r²SCAN run on Al2As3In3P2 (Cm) finished: length of lattice vector a = 13.70 Å, unit-cell edge length b = 4.138 Å, cell length c = 10.11 Å, β (conventional cell) = 119.3 deg
r²SCAN run on MnS2Zn (P3m1), (11-20) facet, 3.8 Å film (remark: not the ground state) finished: magnetic moment per atom = 1.25 μB per atom